DFT results

SiBr$_2$ + O⁺ + 2e⁻ channel in the electron ionization of gas-phase SiOBr$_2$ by B2GP-PLYP-D3(BJ)//ωB97X-D3(BJ) (remark: not checked against measurements) → thermochemical reaction threshold ΔE(0 K) 19.11 eV
gas-phase dissociative ionization e⁻ + GeH3(NEt2) → GeH3 + NEt2⁺ (rearranged) + 2 e⁻ by B2GP-PLYP-D3(BJ)//ωB97X-D3(BJ) (remark: not checked against measurements) → thermochemical reaction threshold ΔE(0 K) 8.08 eV
gas-phase dissociative electron attachment e⁻ + InH2Et → InHEt + H⁻ by B2GP-PLYP-D3(BJ)//ωB97X-D3(BJ) (remark: not checked against measurements) → thermochemical reaction threshold ΔE(0 K) 2.40 eV
gas-phase dissociative electron attachment e⁻ + PhEt → C8H9⁻ (SMILES C[CH]c1ccccc1) + H, parent molecule: ethylbenzene by B2GP-PLYP-D3(BJ)//ωB97X-D3(BJ) (remark: not checked against measurements) → thermochemical reaction threshold ΔE(0 K) 2.90 eV
gas-phase ion-pair process e⁻ + NH$_2$OH → NH$_2$⁺ + OH⁻ + e⁻, parent molecule: hydroxylamine by B2GP-PLYP-D3(BJ)//ωB97X-D3(BJ) (remark: not checked against measurements) → thermochemical reaction threshold ΔE(0 K) 11.87 eV
gas-phase dissociative electron attachment e⁻ + Ta(NtBu)(OH)3 → Ta(NtBu)(OH)2⁻ + OH by PBE0-D3(BJ)//ωB97X-D3(BJ) (remark: not checked against measurements) → thermochemical reaction threshold ΔE(0 K) 4.54 eV
gas-phase dissociative ionization e⁻ + Ru(Me-amd)2 → Ru(Me-amd)⁺ + Me-amd + 2 e⁻, Me-amd: N,N'-dimethylacetamidinato by ωB97M-V//ωB97X-D3(BJ) (remark: not checked against measurements) → thermochemical reaction threshold ΔE(0 K) 10.17 eV
the gas-phase dissociative electron attachment e⁻ + Hf(iPr)(OMe)3 → Hf(OMe)3⁻ + iPr by r²SCAN-D4//ωB97X-D3(BJ) (remark: not checked against measurements) → thermochemical reaction threshold ΔE(0 K) 2.46 eV
dissociative attachment process e + BCl(OH)$_2$ → Cl⁻ + B(OH)$_2$ in the gas phase by B2GP-PLYP-D3(BJ)//ωB97X-D3(BJ) (remark: not checked against measurements) → thermochemical reaction threshold ΔE(0 K) 1.62 eV
the gas-phase dissociative ionization e⁻ + MoEtCl → MoEt + Cl⁺ + 2 e⁻ by CCSD(T)//ωB97X-D3(BJ) (remark: not checked against measurements) → thermochemical reaction threshold ΔE(0 K) 17.33 eV
gas-phase ion-pair dissociation e⁻ + PbH$_4$ → PbH$_3$⁺ + H⁻ + e⁻ by ωB97M-V//ωB97X-D3(BJ) (remark: not checked against measurements) → thermochemical reaction threshold ΔE(0 K) 9.51 eV
the gas-phase dissociative electron attachment e⁻ + Te(SH) → Te + SH⁻ by CCSD(T)//ωB97X-D3(BJ) (remark: not checked against measurements) → thermochemical reaction threshold ΔE(0 K) -0.06 eV
gas-phase dissociative ionization e⁻ + GaH2(NHtBu) → GaH2⁺ + NHtBu + 2 e⁻ by r²SCAN-D4//ωB97X-D3(BJ) (remark: not checked against measurements) → thermochemical reaction threshold ΔE(0 K) 10.68 eV
the gas-phase dissociative electron attachment e⁻ + HfH3(SH) → HfH3 + SH⁻ by r²SCAN-D4//ωB97X-D3(BJ) (remark: not checked against measurements) → thermochemical reaction threshold ΔE(0 K) 2.08 eV
the gas-phase dissociative ionization e⁻ + RhCp(cod) → RhCp⁺ + cod + 2 e⁻, cod: 1,5-cyclooctadiene by r²SCAN-D4//ωB97X-D3(BJ) (remark: not checked against measurements) → thermochemical reaction threshold ΔE(0 K) 10.40 eV
gas-phase dissociative electron attachment e⁻ + SiCl3(dmp) → SiCl2(dmp) + Cl⁻, dmp: 3-dimethylaminopropyl by ωB97M-V//ωB97X-D3(BJ) (remark: not checked against measurements) → thermochemical reaction threshold ΔE(0 K) 1.02 eV
gas-phase dissociative electron attachment e⁻ + GaMe2(O2CH) → GaMe(O2CH) + CH3⁻ by CCSD(T)//ωB97X-D3(BJ) (remark: not checked against measurements) → thermochemical reaction threshold ΔE(0 K) 3.33 eV
the gas-phase dissociative ionization e⁻ + Zr(SH)4 → Zr(SH)3 + SH⁺ + 2 e⁻ by ωB97M-V//ωB97X-D3(BJ) (remark: not checked against measurements) → thermochemical reaction threshold ΔE(0 K) 14.16 eV
SeO(OH)$_2$ + O⁺ + 2e⁻ channel in the electron ionization of gas-phase SeO$_2$(OH)$_2$ by PBE0-D3(BJ)//ωB97X-D3(BJ) (remark: not checked against measurements) → thermochemical reaction threshold ΔE(0 K) 16.28 eV
gas-phase dissociative electron attachment e⁻ + Ta(SiMe3)F4 → Ta(SiMe3)F3⁻ + F by ωB97M-V//ωB97X-D3(BJ) (remark: not checked against measurements) → thermochemical reaction threshold ΔE(0 K) 4.89 eV
gas-phase dissociative ionization e⁻ + BMe(OH) → BMe + OH⁺ + 2 e⁻ by B2GP-PLYP-D3(BJ)//ωB97X-D3(BJ) (remark: not checked against measurements) → thermochemical reaction threshold ΔE(0 K) 18.17 eV
gas-phase ion-pair formation e⁻ + ZnH(NEtMe) → ZnH⁻ + NEtMe⁺ (rearranged) + e⁻ by ωB97M-V//ωB97X-D3(BJ) (remark: not checked against measurements) → thermochemical reaction threshold ΔE(0 K) 7.35 eV
gas-phase dissociative ionization e⁻ + MoMe2 → MoMe + CH3⁺ + 2 e⁻ by ωB97M-V//ωB97X-D3(BJ) (remark: not checked against measurements) → thermochemical reaction threshold ΔE(0 K) 12.09 eV
the gas-phase ion-pair formation e⁻ + GaEt2 → GaEt⁺ + C2H5⁻ + e⁻ by r²SCAN-D4//ωB97X-D3(BJ) (remark: not checked against measurements) → thermochemical reaction threshold ΔE(0 K) 8.94 eV
gas-phase EI fragmentation pathway BCl$_3$(NH$_3$) + e⁻ → [BCl$_3$]⁺ + NH$_3$ + 2e⁻ by ωB97M-V//ωB97X-D3(BJ) (remark: not checked against measurements) → thermochemical reaction threshold ΔE(0 K) 12.40 eV
dissociative electron capture by gaseous LuBr$_3$ to give LuBr$_2$⁻ and atomic bromine by CCSD(T)//ωB97X-D3(BJ) (remark: not checked against measurements) → thermochemical reaction threshold ΔE(0 K) 2.59 eV
gas-phase dissociative electron attachment e⁻ + V(O)Me2 → VMe2 + O⁻ by B2GP-PLYP-D3(BJ)//ωB97X-D3(BJ) (remark: not checked against measurements) → thermochemical reaction threshold ΔE(0 K) 5.46 eV
gas-phase EI fragmentation pathway Te(NCO)$_2$ + e⁻ → [Te(NCO)]⁺ + NCO + 2e⁻ by B2GP-PLYP-D3(BJ)//ωB97X-D3(BJ) (remark: not checked against measurements) → thermochemical reaction threshold ΔE(0 K) 11.26 eV
the gas-phase dissociative ionization e⁻ + PtMe3(OH) → PtMe3⁺ + OH + 2 e⁻ by ωB97M-V//ωB97X-D3(BJ) (remark: not checked against measurements) → thermochemical reaction threshold ΔE(0 K) 9.64 eV
gas-phase dissociative electron attachment e⁻ + SnH3(NMe2) → SnH3⁻ + NMe2 by B2GP-PLYP-D3(BJ)//ωB97X-D3(BJ) (remark: not checked against measurements) → thermochemical reaction threshold ΔE(0 K) 0.77 eV
gas-phase ion-pair formation e⁻ + 2-C5F8 → CF3CF2CCCF2⁺ + F⁻ + e⁻, parent molecule: octafluoro-2-pentyne by ωB97M-V//ωB97X-D3(BJ) (remark: not checked against measurements) → thermochemical reaction threshold ΔE(0 K) 10.10 eV
dissociative electron capture by gaseous AsI$_3$ to give AsI$_2$⁻ and atomic iodine by CCSD(T)//ωB97X-D3(BJ) (remark: not checked against measurements; a ground state's spin is unsure) → thermochemical reaction threshold ΔE(0 K) -0.34 eV